| Crystal | Symmetry | Theory | Theoretical VBM–CBM gap [eV] |
|---|---|---|---|
| Ti6VAl5 | P2/m | r2SCAN | 0.00 |